Compound  Symmetry  System  Functional  Energy relative to the unstrained cell [meV/atom]  Uniaxial stress, positive in tension [GPa]
CdZnSe₂  P4̄m2, no. 115  -3% uniaxial strain along [001], other dimensions held  PBE+D3  4.890  -2.322